Calculated properties

crystal; space group; case; functional; rigid separation energy (at a rigid opening of 0.25 Å) [J/m²]; rigid separation energy (at a rigid opening of 0.45 Å) [J/m²]; rigid separation energy (at a rigid opening of 0.65 Å) [J/m²]; rigid separation energy (at a rigid opening of 0.9 Å) [J/m²]; rigid separation energy (at a rigid opening of 1.4 Å) [J/m²]; rigid separation energy (at a rigid opening of 2.2 Å) [J/m²]
Cu (copper); #225; cleavage through a sheet of Ru on Cu sites in the (111) plane, Ru areal density 6.03 nm⁻², i.e. 1 per 3 in-plane primitive cells, uncharged cell, interlayer spacing 2.06 Å at the cut; r2SCAN meta-GGA; 0.308; 0.771; 1.250; 1.771; 2.493; 3.032